DFT results

Task: estimate the DFT (PBEsol) result for ordered W0.5Mo0.5O3 (space group #63).
Answer: average volume per atom 13.9 A^3/atom